Computed values

DFT (r2SCAN) run on Ta₂NiB₂ in Immm, #71 finished: middle principal plasma frequency normalised by the highest = 0.84, solar absorptance of a flat surface = 45 %, visible light transmittance of a film 10 nm thick = 28 %, −ε′/ε″ (633 nm) = 0.00, reflectivity at 633 nm = 50 %, ΔR between polarizations at 633 nm = 6 points